Computed values

According to DFT (PBEsol), InAlPAs [Pmm2] (-0.75% biaxial strain in the (001) plane) has a strain energy E_s of 0.848 meV per atom and a half-trace of the in-plane stress tensor (compression negative) of -0.747 GPa.
According to r2SCAN meta-GGA, NaCuO2 [P4/mmm] has an enthalpy of formation of -0.93 eV/atom.
According to GFN1-xTB (tight binding), a freestanding sheet of ordered W0.5Mo0.5Se2 (uniaxially strained in-plane by +1.5%, normal to a shortest lattice vector) (remark: without LO-TO splitting) has a highest Γ-point phonon frequency of 306 cm⁻¹.
According to DFT-LDA, IrPtS2Te2 [Cm] (biaxial ε_∥ = -0.75%, (001) plane) has a density of states within about 0.2 eV of the Fermi energy of 0.276 states/eV per atom, a strain energy E_s of 0.821 meV per atom and a half-trace of the in-plane stress tensor (compression negative) of -0.943 GPa.
According to DFT-LDA, Fe3CoB4 [Pm] (remark: doubtful: it includes the strain energy of another functional's geometry) has an enthalpy of formation of -0.44 eV/atom.
According to DFT (PBEsol), ordered ZnS0.6Se0.4 [R3m] has an average volume per atom of 20.5 Å³ per atom.
At the DFT (PBEsol) level, CdMnTe2 [R3m] (remark: not the ground state) shows a maximum spin magnetic moment on a single atom of 4.262 μB.
At the PET-OMat-S (machine-learned potential) level, ScMoGa2 [Pmm2] (biaxial ε_∥ = +1%, (001) plane) shows a strain energy E_s of 2.299 meV per atom and a half-trace of the in-plane stress tensor (compression negative) of 2.098 GPa.
At the r2SCAN meta-GGA level, cubic perovskite NaGeI3 shows an enthalpy of formation of -0.75 eV/atom.
According to vdW-DF-cx, RhCo6 [Cmcm] has a magnetic moment per atom of 1.53 μB/atom.
At the DFT (PBEsol) level, gamma-trilithium phosphate (biaxial ε_∥ = -3%, (001) plane) shows an electron effective mass m* of 0.63 m₀.
According to PBE0, ordered Ga0.5Al0.5Bi [P-4m2] (lattice fixed to that of GaAlSb2) has a computed direct gap E_g,dir of 0.408 eV.
According to r²SCAN+rVV10+SOC, ReMoTe4 [Pm] (remark: doubtful: it includes the strain energy of another functional's geometry) has an enthalpy of formation of -0.09 eV/atom.
At the MACE-MPA-0 (machine-learned potential) level, MgHgZn2O4 [Cm] shows an enthalpy of formation of -1.52 eV/atom.
According to MACE-MPA-0 (machine-learned potential), titanium orthosilicate [P-6m2] (remark: without LO-TO splitting) has a highest Γ-point phonon frequency of 1155 cm⁻¹.
At the r2SCAN meta-GGA level, Pb3Zr2O7 [I4/mmm] shows an electron effective mass m* of 0.43 m₀.